Simulation summary

crystal & symmetry & theory & width of the hyperbolic region [eV] & average imaginary part of the interband relative permittivity (800–2500 nm) \\
\hline
Zr$_2$ScK$_3$S$_6$ & C2/m, monoclinic & DFT-r2SCAN & 0.75 & 0.30 \\